Simulation summary

DFT (PBEsol) gives trigonal Ge2PbC3 (P3m1, trigonal) a density of states within about 0.4 eV of the Fermi level of 0.210 states/eV per atom.
r2SCAN meta-GGA predicts that orthorhombic BaMg14Ga (Amm2, orthorhombic) has a density of states within about 0.4 eV of the Fermi level of 0.451 states/eV per atom.
PBE+D2 predicts that silicon-site aluminum (Al_Si) (site 1 of 4) in monoclinic ZrTi3Si4 (Pm, monoclinic) (x_Al = 12.5%) has a density of states within about 0.4 eV of the Fermi level of 0.433 states/eV per atom.
DFT-LDA predicts that antimony-site germanium (Ge_Sb) in pyrite-type palladium diantimonide (x_Ge = 12.5%) has a density of states within about 0.4 eV of the Fermi level of 0.401 states/eV per atom.
r2SCAN meta-GGA predicts that cubic Gd3InN (Pm-3m, cubic) (remark: doubtful) has a density of states within about 0.4 eV of the Fermi level of 0.318 states/eV per atom and a spin polarisation near the Fermi level of 40.10 %.
DFT (PBEsol) predicts that orthorhombic NbV3O8 (Cmmm, orthorhombic) has a density of states within about 0.4 eV of the Fermi level of 0.442 states/eV per atom, a spin polarisation near the Fermi level of 80.46 % and a largest spin moment on one atom of 1.031 μB.
DFT (PBEsol) gives a neutral iron vacancy defect (Vac_Fe) (4-fold site) in cubic Fe5ZnO8 (F-43m, cubic) (28-atom supercell) (remark: doubtful) a density of states within about 0.4 eV of the Fermi level of 0.850 states/eV per atom.
DFT (PBEsol) gives an atomically thin sheet of YCI a density of states within about 0.4 eV of the Fermi level of 0.245 states/eV per atom.
DFT (PBEsol) gives a neutral H interstitial in Ti (Fm-3m) (36-atom cell) a density of states within about 0.4 eV of the Fermi level of 1.583 states/eV per atom.
r2SCAN meta-GGA predicts that Li2AuGe (F-43m) has a density of states within about 0.4 eV of the Fermi level of 0.237 states/eV per atom.
r2SCAN+rVV10 predicts that HfZr7N8 (C2/m) has a density of states within about 0.4 eV of the Fermi level of 0.314 states/eV per atom.
DFT (PBE) predicts that rhombohedral CdSiH6 (R-3, rhombohedral) has a density of states within about 0.4 eV of the Fermi level of 0.094 states/eV per atom.
DFT-LDA gives germanium-site gallium (Ga_Ge) in trigonal YAl2Ge2 (P-3m1, trigonal) (substituted fraction x = 1/12) a density of states within about 0.4 eV of the Fermi level of 0.293 states/eV per atom.
DFT (PBEsol) gives hafnium-site molybdenum (Mo_Hf) (next to 2 C and 4 N) in triclinic Hf2CN (P-1, triclinic) (substituted fraction x = 1/16) a density of states within about 0.4 eV of the Fermi level of 0.219 states/eV per atom.
DFT-LDA gives cobalt-site iridium (Ir_Co) (site 2 of 2) in orthorhombic FeCo3PtNi3 (Pmm2, orthorhombic) (x_Ir = 8.33%) a density of states within about 0.4 eV of the Fermi level of 1.234 states/eV per atom, a spin polarisation near the Fermi level of -40.66 %, a net spin moment of the cell of 37.19 μB and a largest spin moment on one atom of 2.631 μB.
DFT-LDA gives carbon-site phosphorus (P_C) in Zr2AlC MAX phase (substituted fraction x = 1/8) a density of states within about 0.4 eV of the Fermi level of 0.418 states/eV per atom.
DFT (PBEsol) gives silicon-site aluminum (Al_Si) (site 3 of 3) in orthorhombic Ti3Ta2Si3 (Ama2, orthorhombic) (substituted fraction x = 1/12) a density of states within about 0.4 eV of the Fermi level of 0.742 states/eV per atom.
DFT (PBE) predicts that orthorhombic BAlIn2Sb2As2 (Amm2, orthorhombic) has a density of states within about 0.4 eV of the Fermi level of 0.104 states/eV per atom.
DFT (PBE) predicts that Sb substituting for Al in La3AlC (Pm-3m) (1 in 8) has a density of states within about 0.4 eV of the Fermi level of 0.718 states/eV per atom.
DFT (PBEsol) gives platinum-site palladium (Pd_Pt) (site 4 of 4) in monoclinic Zr3TiPt4Si4 (Pm, monoclinic) (substituted fraction x = 1/8) (remark: doubtful: the average over energy may be far from the value at the Fermi level itself, and can even change the other way) a density of states within about 0.4 eV of the Fermi level of 0.339 states/eV per atom.
r2SCAN meta-GGA gives a neutral Mo-on-Fe antisite in MoFe3 (P63/mmc) (24-atom cell) (remark: doubtful) a density of states within about 0.4 eV of the Fermi level of 1.104 states/eV per atom, a spin polarisation near the Fermi level of -41.02 %, a net spin moment of the cell of 22.54 μB and a largest spin moment on one atom of 2.022 μB.
WC gives tetragonal La3Te2S (I4/mmm, tetragonal) a density of states within about 0.4 eV of the Fermi level of 0.553 states/eV per atom.
DFT (PBE) predicts that tetragonal Fe2PtNi (P4/mmm, tetragonal) has a density of states within about 0.4 eV of the Fermi level of 0.763 states/eV per atom, a spin polarisation near the Fermi level of -29.01 % and a largest spin moment on one atom of 2.726 μB.
DFT (PBE) gives iron-site ruthenium (Ru_Fe) (next to 4 Fe and 8 Ni) in tetragonal Fe3CoNi2 (P4/mmm, tetragonal) (8.33% Ru doping, +1% biaxial strain in the (001) plane) a density of states within about 0.4 eV of the Fermi level of 1.043 states/eV per atom, a spin polarisation near the Fermi level of -39.06 %, a net spin moment of the cell of 41.01 μB and a largest spin moment on one atom of 2.790 μB.
WC predicts that scandium-site zirconium (Zr_Sc) in orthorhombic ScS (scandium monosulfide) (Immm, orthorhombic) (25% Zr doping, -0.75% biaxial strain in the (110) plane) has a density of states within about 0.4 eV of the Fermi level of 0.536 states/eV per atom.
DFT (PBE) gives hexagonal Ni2AsSb (P-6m2, hexagonal) a density of states within about 0.4 eV of the Fermi level of 0.578 states/eV per atom.
WC gives iron-site manganese (Mn_Fe) (next to 4 Co and 4 Ni) in orthorhombic Fe5Co4Ni (Cmmm, orthorhombic) (x_Mn = 20%) a density of states within about 0.4 eV of the Fermi level of 0.833 states/eV per atom, a spin polarisation near the Fermi level of -48.93 %, a net spin moment of the cell of 21.7 μB and a largest spin moment on one atom of 3.084 μB.
DFT (PBEsol) predicts that rhombohedral Al4C (R-3m, rhombohedral) has a density of states within about 0.4 eV of the Fermi level of 0.214 states/eV per atom.
r2SCAN+rVV10 gives selenium-site antimony (Sb_Se) (next to 3 Ti) in trigonal TiSnSe4 (P-3m1, trigonal) (substituted fraction x = 1/16) a density of states within about 0.4 eV of the Fermi level of 0.285 states/eV per atom.
PW91 gives CoNiPtSi6 (Imm2) a density of states within about 0.4 eV of the Fermi level of 0.198 states/eV per atom and an energy of mixing from CoNi2Si6 and CoPt2Si6 in the Immm structure of 11.57 meV/atom.
DFT-LDA gives monoclinic Ti4CrMoN6 (C2/m, monoclinic) a density of states within about 0.4 eV of the Fermi level of 0.481 states/eV per atom, a spin polarisation near the Fermi level of 8.54 % and a largest spin moment on one atom of 1.857 μB.
DFT (PBEsol) gives IrRu3Se8 (R-3) (remark: doubtful) a density of states within about 0.4 eV of the Fermi level of 0.261 states/eV per atom.